Calculated properties

When Au2 cluster adsorbed on clean InP(110) (lowest-energy 2D structure, lying flat) is calculated with r2SCAN+rVV10, the shortest intracluster Au–Au distance is 2.64 Å, the d_min(P_surf) is 2.35 Å, the Bader net charge on the supported cluster (positive = electron-deficient) is -0.45 e, the total Hirshfeld spin moment of the cluster is 0.0 μ_B and the cluster adhesion energy referenced to the unrelaxed gas-phase cluster in its supported shape (positive means bound) is 4.00 eV.